Calculated properties

Compound  Space group  Case  Functional  Result
orthorhombic GeS  Pnma  -1.6% [001] uniaxial strain  rVV10  total energy per atom referenced to zero strain 0.402 meV atom⁻¹; applied uniaxial stress (σ > 0 for tension) -0.368 GPa
MgZn5S3Se3  P3m1  -1.2% biaxial strain in the (0001) plane  MACE-MPA-0 (machine-learned potential)  total energy per atom referenced to zero strain 2.496 meV atom⁻¹; mean biaxial stress (tension positive) -1.503 GPa
Ca₂PdNiZn  Imm2  -1.5% (001) biaxial strain  PET-OMat-S (machine-learned potential)  total energy per atom referenced to zero strain 2.491 meV atom⁻¹; mean biaxial stress (tension positive) -1.308 GPa
AgCuIn₂Te₄  I4̄2m  +2% (001) biaxial strain  N12  total energy per atom referenced to zero strain 3.530 meV atom⁻¹; mean biaxial stress (tension positive) 0.928 GPa
Ba₂IrO₄  I4/mmm  -0.5% (110) biaxial strain  PET-MAD-S 1.6 (machine-learned potential)  total energy per atom referenced to zero strain 0.434 meV atom⁻¹; mean biaxial stress (tension positive) -0.975 GPa
MgZnO₂  P4/nmm  -1% (001) biaxial strain  rigid-ion Morse (force field)  total energy per atom referenced to zero strain 2.041 meV atom⁻¹; mean biaxial stress (tension positive) -3.615 GPa
fcc Pd  -  +1.6% [111] uniaxial strain, lateral dimensions fixed  MACE-MPA-0 (machine-learned potential)  total energy per atom referenced to zero strain 2.809 meV atom⁻¹; applied uniaxial stress (σ > 0 for tension) 3.535 GPa
ZrTi₂Ni₃Si₃  P3m1  -1.5% (0001) biaxial strain  DFT-LDA  total energy per atom referenced to zero strain 7.114 meV atom⁻¹; mean biaxial stress (tension positive) -5.317 GPa
MoSTe  Cm  +3% [010] uniaxial strain, lateral dimensions fixed  r²SCAN+D3(BJ)  total energy per atom referenced to zero strain 9.661 meV atom⁻¹; applied uniaxial stress (σ > 0 for tension) 4.508 GPa
GaAl₃Sb₃As  Pmm2  -1.5% (100) biaxial strain  GGA-PBEsol  total energy per atom referenced to zero strain 4.581 meV atom⁻¹; mean biaxial stress (tension positive) -1.801 GPa
CaMg2Bi2  P-3m1  +1.5% biaxial strain in the (0001) plane  GGA-PBEsol  total energy per atom referenced to zero strain 3.291 meV atom⁻¹; mean biaxial stress (tension positive) 1.185 GPa
AuSiAs  R3m  +3% uniaxial strain along [11-20]  GGA-PBEsol  total energy per atom referenced to zero strain 5.464 meV atom⁻¹; applied uniaxial stress (σ > 0 for tension) 2.565 GPa
Ga5AlN6  Cmmm  +2% biaxial strain in the (001) plane, other dimensions held  r2SCAN meta-GGA  total energy per atom referenced to zero strain 11.98 meV atom⁻¹; mean biaxial stress (tension positive) 9.844 GPa
zircon-type LuPO₄  -  +3% [001] uniaxial strain, lateral dimensions fixed  PET-OMat-S (machine-learned potential)  total energy per atom referenced to zero strain 11.27 meV atom⁻¹; applied uniaxial stress (σ > 0 for tension) 9.886 GPa
RbMg₄P₂As  P4/mmm  +3.6% [100] uniaxial strain, lateral dimensions fixed  PET-OMat-S+D3(BJ) (machine-learned potential)  total energy per atom referenced to zero strain 8.413 meV atom⁻¹; applied uniaxial stress (σ > 0 for tension) 3.062 GPa
La₃CuSnSe₇  P6₃  -4.5% [112̄0] uniaxial strain, lateral dimensions fixed  r2SCAN meta-GGA  total energy per atom referenced to zero strain 16.79 meV atom⁻¹; applied uniaxial stress (σ > 0 for tension) -4.622 GPa